Compound & Symmetry & System & Functional & Result & expt. \\
\hline
Li2BiNbO6 & Amm2 & +3% uniaxial strain along [010] & DFT-PBEsol & strain energy 3.101 meV per atom; stress along the uniaxial loading direction (positive for tension) 2.055 GPa & - \\
CoFeB & Ima2 & - & DFT-PBEsol & volume per atom 9 Å3/atom & - \\
ZnAl & No. 166 & ε$_{biax}$ = +3% in the (0001) plane, all other strains zero & PET-OMAD-S (machine-learned potential) & strain energy 12.14 meV per atom; average of the two in-plane principal stresses (tension taken as positive) 3.760 GPa & - \\
HfSeTe & P2/m & +2.4% uniaxial strain along [100] & vdW-DF-cx & theoretical electronic band gap 0.0 eV & - \\
Si$_2$GeSn & No. 156 & - & PET-OMat-S (machine-learned potential) & volume per atom 25 Å3/atom & - \\
Mg$_2$LaNi$_9$ & No. 166 & (0001) biaxial strain, ε = +1% & DFT-PBEsol & lattice constant a 4.882 Å; c-axis length 23.28 Å; mass density 7.420 g cm⁻³; mean nearest-neighbour (NN) spacing 2.484 Å; shortest Ni nearest-neighbour distance 2.368 Å; d$_{max}$ from Ni to its first coordination shell 2.459 Å & unstrained Mg2LaNi9 (Mg2LaNi9 type, R-3m): a = 4.924 Å; unstrained Mg2LaNi9 (R-3m): density = 7.11 g/cm³ \\
ScInN$_2$ & No. 166 & - & MACE-MPA-0 (machine-learned potential) & volume per atom 12 Å3/atom & - \\
MgZn$_4$O$_5$ & No. 119 & - & DFT-PBEsol & formation energy from the elements -1.7 eV/atom & - \\